Calculated properties

At the r²SCAN level, Co3Ir (space group P-6m2) shows an average Bader volume per Co atom of 10.9 Å^3 and an average Bader volume per Ir atom of 14.9 Å^3.
According to r²SCAN, Ir$_2$Sc$_4$Si (space group R$\bar{3}$m, rhombohedral) has an average Bader volume per Sc atom of 11.2 Å^3, an average Bader volume per Ir atom of 32.6 Å^3 and an average Bader volume per Si atom of 21.4 Å^3.
At the r²SCAN level, Ge$_4$Ni$_3$PdSr$_2$ (space group P$\bar{4}$m2, tetragonal) shows an average Bader volume per Sr atom of 17.2 Å^3, an average Bader volume per Ni atom of 15.7 Å^3, an average Bader volume per Pd atom of 19.9 Å^3 and an average Bader volume per Ge atom of 19.2 Å^3.
At the r²SCAN+rVV10 level, La$_8$Sb$_5$Se (space group I$\bar{4}$, tetragonal) shows an average Bader volume per La atom of 25.5 Å^3, an average Bader volume per Sb atom of 40.5 Å^3 and an average Bader volume per Se atom of 33.0 Å^3.
According to r²SCAN+rVV10, RbAmTe4 (space group P4/nbm) has an average Bader volume per Rb atom of 29.9 Å^3, an average Bader volume per Am atom of 22.7 Å^3 and an average Bader volume per Te atom of 40.7 Å^3.
At the r²SCAN level, BaCu$_2$Mg (space group P6$_3$/mmc, hexagonal) shows an average Bader volume per Ba atom of 32.5 Å^3, an average Bader volume per Mg atom of 10.4 Å^3 and an average Bader volume per Cu atom of 28.4 Å^3.
At the r²SCAN level, AgBi$_4$Pd$_{15}$ (space group P4/mmm, tetragonal) shows an average Bader volume per Pd atom of 16.5 Å^3, an average Bader volume per Ag atom of 15.5 Å^3 and an average Bader volume per Bi atom of 18.6 Å^3.
According to r²SCAN, Li$_4$O$_6$PdSn (space group C2, monoclinic) has an average Bader volume per Li atom of 3.0 Å^3, an average Bader volume per Pd atom of 10.7 Å^3, an average Bader volume per Sn atom of 9.7 Å^3 and an average Bader volume per O atom of 13.6 Å^3.